DFT results

Q: What does r2SCAN give for Zn2SnO4 (P4122) with Sb on 6.25% of the Sn sites (7.7×10²⁰ cm⁻³) (periodic array of neutral dopants, at the undoped r2SCAN lattice, site symmetry 2) (remark: not checked against measurements)?
A: The average distance from Sb to its nearest neighbors is 2.012 Å, the length of the shortest bond to antimony is 1.977 Å, the d_max(Sb–NN) is 2.042 Å, the deviation of the antimony position from the ideal site is 0.02 Å and the average first-nearest-neighbor (1NN) distance at the host site prior to substitution is 2.076 Å.